Computed values

SrLa4Si3O13 (space group P63), (21-30) surface | r2SCAN | surface formation energy 1.38 J/m2
Ti3C2P (10-10) (space group P63/mmc) | r2SCAN (remark: on (10−10), next to C and Ti) | DFT-r2SCAN reaction barrier for H2 dissociation from the adsorbed molecular precursor 0.61 eV | transition-state energy E_TS for dissociative adsorption of H2 (r²SCAN) 0.46 eV
ZrHf2N4 (space group C2/m) | r²SCANh | volume 13.3 Å3/atom
karrooite (Ti2MgO5) | r2SCAN | area-weighted mean surface energy from the Wulff construction 0.894 J/m2 | surface area fraction of the dominant form on the equilibrium crystal shape 51 % | flatness of the minimum-surface-energy crystal shape 1 | elongation ratio of the Wulff shape 1.14 | sphericity Ψ of the equilibrium particle shape 0.86 | nanoparticle formation energy (size 5 nm) -3.186 eV per atom